DFT results

In₂GaSb₃ [I-4m2]
functional: SCAN
remark: doubtful: it includes the strain energy of another functional's geometry
enthalpy of formation: -0.16 eV atom⁻¹

CoNiAgCuSn4 [P2/m], 1 + 1 superlattice
functional: r²SCAN+rVV10
remark: doubtful: it includes the strain energy of another functional's geometry
enthalpy of formation: -0.01 eV atom⁻¹

ordered GeS₀.₅Te₀.₂₅Se₀.₂₅ [Pm], SL with (m, n) = (2, 2)
functional: DFT (LDA)
remark: doubtful: it includes the strain energy of another functional's geometry
enthalpy of formation: -0.33 eV atom⁻¹

RuIrCo [P3m1]
functional: DFT (LDA)
enthalpy of formation: 0.09 eV atom⁻¹

CoNiSi₂Ge₂ [P4/mmm], SL with (m, n) = (2, 2)
functional: revPBE
remark: doubtful: it includes the strain energy of another functional's geometry
enthalpy of formation: -0.25 eV atom⁻¹

ordered Hf₀.₂₅Zr₀.₂₅Ti₀.₅N [Cm], SL with (m, n) = (1, 1)
functional: DFT (r2SCAN)
enthalpy of formation: -1.95 eV atom⁻¹

ordered Hf₀.₂₅Ti₀.₂₅Zr₀.₅N [Cm], SL with (m, n) = (1, 1)
functional: optB86b-vdW
remark: doubtful: it includes the strain energy of another functional's geometry
enthalpy of formation: -1.95 eV atom⁻¹

SbTaC₂ [P6₃mc]
functional: r²SCAN+D3(BJ)
enthalpy of formation: 0.57 eV atom⁻¹

Li₄TeSeO₆ [P1], SL with (m, n) = (1, 1)
functional: SevenNet-0 (machine-learned potential)
enthalpy of formation: -1.59 eV atom⁻¹

ScAu₃ [P6₃/mmc]
functional: DFT (PBE)
enthalpy of formation: -0.60 eV atom⁻¹

A-gadolinium oxide
functional: MACE-MPA-0 (machine-learned potential)
enthalpy of formation: -3.59 eV atom⁻¹
experiment: Gd2O3 (Ia-3): formation enthalpy = -1820 kJ/mol

PtAgCu₂ [P4/mmm]
functional: DFT (LDA)
remark: doubtful: it includes the strain energy of another functional's geometry
enthalpy of formation: -0.04 eV atom⁻¹

aluminum arsenide
functional: DFT (PBE)
enthalpy of formation: -0.49 eV atom⁻¹
experiment: formation enthalpy = -29 kcal/mol, or -0.629 eV/atom

ordered Al₀.₂₅In₀.₂₅Ga₀.₅Sb₀.₂₅As₀.₇₅ [R3m], SL with (m, n) = (1, 1)
functional: revPBE
remark: doubtful: it includes the strain energy of another functional's geometry
enthalpy of formation: -0.26 eV atom⁻¹

MnAlSi [P4/nmm]
functional: BLYP
remark: doubtful: it includes the strain energy of another functional's geometry
enthalpy of formation: -0.20 eV atom⁻¹

ordered W₀.₅Mo₀.₅S₂ [P-6m2]
functional: DFT (PBE)
remark: doubtful: it includes the strain energy of another functional's geometry
enthalpy of formation: -0.83 eV atom⁻¹